A Zn atom (neighbours O at 1.86, 1.94, 2.08 and 2.11 Å; nearest metal In at 3.02 Å; 2.69 Å from the defect) at an O vacancy (charge +2; the missing O was bonded to 1 In, 1 Ga and 1 Zn; nearest metals In at 2.6 Å, Zn at 2.7 Å, Zn at 2.8 Å, Ga at 2.9 Å and In at 3.1 Å) in a-InGaZnO4 (cooling rate 270 K/ps) was studied in DFT (r2SCAN) (remark: not checked against measurements; a learned potential made the glass; includes a lasting rearrangement of the glass; without the cell's charged background, about 0.2 eV higher per unit of positive charge; with the core hole its sign may differ), where its initial-state Zn 1s binding energy relative to the average for zinc in the defect-free film equals 0.76 eV and its Zn 1s binding energy shift in the initial-state approximation, relative to the same atom without the defect equals 0.89 eV.